dissociation of an isolated MoH2F4 molecule into MoH2F3 and F⁻ upon capture of a free electron / ωB97M-V//ωB97X-D3(BJ) (remark: not checked against measurements) / thermodynamic threshold (T = 0 K) 0.23 eV
electron-induced loss of a singly charged hydrogen cation from gas-phase GaHBr2 leaving neutral GaBr2 and 2 free electrons / CCSD(T)//ωB97X-D3(BJ) (remark: not checked against measurements) / thermodynamic threshold (T = 0 K) 16.83 eV
the gas-phase dissociative ionization e⁻ + ZrCl3(OtBu) → ZrCl2(OtBu) + Cl⁺ + 2 e⁻ / PBE0-D3(BJ)//ωB97X-D3(BJ) (remark: not checked against measurements) / thermodynamic threshold (T = 0 K) 17.96 eV
gas-phase ion-pair formation e⁻ + MoCp2F2 → MoCp2F⁺ + F⁻ + e⁻ / PBE0-D3(BJ)//ωB97X-D3(BJ) (remark: not checked against measurements) / thermodynamic threshold (T = 0 K) 6.71 eV
gas-phase dissociative electron attachment e⁻ + InMeCl → InCl + CH3⁻ / r2SCAN-D4//ωB97X-D3(BJ) (remark: not checked against measurements) / thermodynamic threshold (T = 0 K) 0.70 eV
the gas-phase dissociative electron attachment e⁻ + pyrrolidine → C4H8N⁻ (SMILES [CH]1CCCN1) + H / CCSD(T)//ωB97X-D3(BJ) (remark: not checked against measurements) / thermodynamic threshold (T = 0 K) 4.11 eV
Cl⁻ formation from gaseous RhCl2(OH) by electron-induced ion-pair dissociation, leaving RhCl(OH)⁺ / ωB97M-V//ωB97X-D3(BJ) (remark: not checked against measurements; a ground state's spin is unsure) / thermodynamic threshold (T = 0 K) 8.45 eV
gas-phase dissociative ionization e⁻ + ZrMe2 → ZrMe + CH3⁺ + 2 e⁻ / PBE0-D3(BJ)//ωB97X-D3(BJ) (remark: not checked against measurements; a ground state's spin is unsure) / thermodynamic threshold (T = 0 K) 13.06 eV
polar dissociation of an isolated BH2(SiH3) molecule to BH2⁺ and SiH3⁻ by electron impact / CCSD(T)//ωB97X-D3(BJ) (remark: not checked against measurements) / thermodynamic threshold (T = 0 K) 10.48 eV
the gas-phase dissociative electron attachment e⁻ + ScHEt2 → ScHEt + C2H5⁻ / r2SCAN-D4//ωB97X-D3(BJ) (remark: not checked against measurements) / thermodynamic threshold (T = 0 K) 3.13 eV
dissociative electron attachment to gas-phase Ge(SiH3)4 forming SiH3⁻ and Ge(SiH3)3 / r2SCAN-D4//ωB97X-D3(BJ) (remark: not checked against measurements) / thermodynamic threshold (T = 0 K) 1.52 eV
dissociation of an isolated SiF2BrI molecule into SiF2I and Br⁻ upon capture of a free electron / ωB97M-V//ωB97X-D3(BJ) (remark: not checked against measurements) / thermodynamic threshold (T = 0 K) 0.77 eV
O⁻ formation from gaseous TaO(NH2)3 by electron-induced ion-pair dissociation, leaving Ta(NH2)3⁺ / ωB97M-V//ωB97X-D3(BJ) (remark: not checked against measurements) / thermodynamic threshold (T = 0 K) 12.46 eV
the gas-phase dissociative ionization e⁻ + SnMe3(NC4H8) → SnMe3⁺ + NC4H8 + 2 e⁻, ligand: pyrrolidino / B2GP-PLYP-D3(BJ)//ωB97X-D3(BJ) (remark: not checked against measurements) / thermodynamic threshold (T = 0 K) 9.04 eV
the gas-phase ion-pair formation e⁻ + ZnEt2(SMe2) → ZnEt(SMe2)⁺ + C2H5⁻ + e⁻ / ωB97M-V//ωB97X-D3(BJ) (remark: not checked against measurements) / thermodynamic threshold (T = 0 K) 8.09 eV
gas-phase dissociative electron attachment e⁻ + GaH(OMe)2 → GaH(OMe)⁻ + OCH3 / ωB97M-V//ωB97X-D3(BJ) (remark: not checked against measurements) / thermodynamic threshold (T = 0 K) 2.25 eV
electron-induced loss of a singly charged chlorine cation from gas-phase HfHCl2 leaving neutral HfHCl and 2 free electrons / CCSD(T)//ωB97X-D3(BJ) (remark: not checked against measurements) / thermodynamic threshold (T = 0 K) 18.21 eV
gas-phase dissociative ionization e⁻ + SeH(iPr) → SeH⁺ + iPr + 2 e⁻ / PBE0-D3(BJ)//ωB97X-D3(BJ) (remark: not checked against measurements) / thermodynamic threshold (T = 0 K) 12.28 eV
dissociation of an isolated BHFCl molecule into BFCl and H⁻ upon capture of a free electron / CCSD(T)//ωB97X-D3(BJ) (remark: not checked against measurements) / thermodynamic threshold (T = 0 K) 3.81 eV
gas-phase dissociative electron attachment e⁻ + IrH(chd) → IrH⁻ + chd, chd: 1,3-cyclohexadiene / ωB97M-V//ωB97X-D3(BJ) (remark: not checked against measurements) / thermodynamic threshold (T = 0 K) 1.73 eV
gas-phase ion-pair formation e⁻ + HfF4(NCMe) → HfF4⁻ + MeCN⁺ + e⁻, NCMe: acetonitrile / r2SCAN-D4//ωB97X-D3(BJ) (remark: not checked against measurements) / thermodynamic threshold (T = 0 K) 12.06 eV
gas-phase dissociative ionization e⁻ + TiMeF2 → TiMeF + F⁺ + 2 e⁻ / CCSD(T)//ωB97X-D3(BJ) (remark: not checked against measurements) / thermodynamic threshold (T = 0 K) 23.93 eV
gas-phase ion-pair formation e⁻ + Zn(OiPr) → Zn⁺ + OiPr⁻ + e⁻ / ωB97M-V//ωB97X-D3(BJ) (remark: not checked against measurements) / thermodynamic threshold (T = 0 K) 8.90 eV
SbOF⁻ + O dissociation channel of electron attachment to an isolated SbO2F molecule / ωB97M-V//ωB97X-D3(BJ) (remark: not checked against measurements; unsure, as CCSD(T) disagrees) / thermodynamic threshold (T = 0 K) 0.24 eV
gas-phase dissociative ionization e⁻ + AlMe2(vinyl) → AlMe2 + C2H3⁺ + 2 e⁻ / r2SCAN-D4//ωB97X-D3(BJ) (remark: not checked against measurements) / thermodynamic threshold (T = 0 K) 12.38 eV
gas-phase dissociative electron attachment e⁻ + HfCpCl3 → HfCl3⁻ + Cp / ωB97M-V//ωB97X-D3(BJ) (remark: not checked against measurements) / thermodynamic threshold (T = 0 K) 3.22 eV
electron-induced cleavage of a free AlH3(CO) molecule into neutral AlH3, the CO⁺ fragment ion and 2 outgoing electrons / CCSD(T)//ωB97X-D3(BJ) (remark: not checked against measurements) / thermodynamic threshold (T = 0 K) 14.39 eV
dissociation of an isolated ReBr2 molecule into ReBr and Br⁻ upon capture of a free electron / ωB97M-V//ωB97X-D3(BJ) (remark: not checked against measurements; a ground state's spin is unsure) / thermodynamic threshold (T = 0 K) 0.80 eV
the gas-phase dissociative electron attachment e⁻ + iPrCp → C8H10⁻ (SMILES CC(C)C1=CC=C[C]1) + H, parent molecule: isopropylcyclopentadienyl radical / ωB97M-V//ωB97X-D3(BJ) (remark: not checked against measurements) / thermodynamic threshold (T = 0 K) 3.19 eV
the gas-phase dissociative electron attachment e⁻ + ZrCp(NH2)2 → Zr(NH2)2 + Cp⁻ / ωB97M-V//ωB97X-D3(BJ) (remark: not checked against measurements; a ground state's spin is unsure; spin-contaminated) / thermodynamic threshold (T = 0 K) 2.82 eV
gas-phase electron-impact dissociative ionization e + AlH2(NH3) → AlH2⁺ + NH3 + 2e / B2GP-PLYP-D3(BJ)//ωB97X-D3(BJ) (remark: not checked against measurements) / thermodynamic threshold (T = 0 K) 8.01 eV
gas-phase dissociative electron attachment e⁻ + B(tBu)Cl2 → B(tBu)Cl + Cl⁻ / CCSD(T)//ωB97X-D3(BJ) (remark: not checked against measurements) / thermodynamic threshold (T = 0 K) 1.67 eV